DFT results

CrTiSiC3 (P3m1)
functional: PBEsol+SOC
computed band-gap energy: 0.0 eV

Mg4Hf4Cu3AgZn4 (P-43m)
functional: HSE
computed band-gap energy: 0.0 eV

Y2PdAu3Ga4 (P-4m2), on the lattice of Y2PdCu3Ga4
functional: AM05
computed band-gap energy: 0.0 eV

chalcopyrite CdGeAs2, at 0.5 GPa
functional: evGW@r2SCAN
computed band-gap energy: 0.5 eV
measured: CdGeAs2 (I-42d) at ambient pressure: band gap = 0.53 eV

Np2S5 (P42/nmc)
functional: HISS
computed band-gap energy: 0.0 eV

MnAu2Ga (Pmmm)
functional: PBEsol+DMFT
computed band-gap energy: 0.0 eV

orthorhombic SiS2 (Ibam)
functional: HSE06+D3
computed band-gap energy: 4.0 eV

C2H6Zn (P21/c)
functional: DD-r2SCANH
computed band-gap energy: 7.1 eV

Mn2Au4Ag3 (C2/m)
functional: HISS
computed band-gap energy: 0.0 eV

CrFe2Ni5 (I4/mmm)
functional: rev-vdW-DF2
remark: doubtful
computed band-gap energy: 0.0 eV

WMo (Cmm2), +3% biaxial strain in the (001) plane
functional: r2SCAN+rVV10
computed band-gap energy: 0.0 eV

MnAu2Ag6 (P-1), +2% uniaxial strain along [100], other dimensions held
functional: HSE
computed band-gap energy: 0.0 eV

FeCo2Sn (P4/mmm), +1.6% biaxial strain in the (001) plane
functional: PBEsol+DMFT
computed band-gap energy: 0.0 eV

delafossite LaCuO2, +1.5% biaxial strain in the (11-20) plane
functional: vdW-DF
computed band-gap energy: 2.7 eV

Al6NP3As2 (Pm)
functional: GGA-PBEsol
computed band-gap energy: 0.0 eV

Hf2Mn3Ir (R-3m), spins up-up-down
functional: r²SCAN
computed band-gap energy: 0.0 eV

GaAl2PAs2 (Imm2)
functional: PBE0@PBE
computed band-gap energy: 2.7 eV

VMoGe3As (Cm)
functional: LDA
computed band-gap energy: 0.0 eV

lithium niobate-type MgTiO3, +2.25% uniaxial strain along [1-100]
functional: r2SCAN+rVV10
computed band-gap energy: 3.9 eV
measured: unstrained MgTiO3 (geikielite, R-3): band gap = 3.7 eV

Ba2HgAs2 (Cmc21), -1.6% biaxial strain in the (001) plane
functional: GW (G₀W₀@r2SCAN)
computed band-gap energy: 0.5 eV

C16H4Cl4N4 (P-1), at 4 GPa
functional: SG4
computed band-gap energy: 1.4 eV

Sr3Zn (P4/mmm)
functional: HSE
computed band-gap energy: 0.0 eV

Cd2LaInSi (I4mm), on the lattice of Mg2LaInSi
functional: HSE
computed band-gap energy: 0.0 eV

C4H4O2 (P-1), at 2 GPa
functional: LDA
computed band-gap energy: 3.6 eV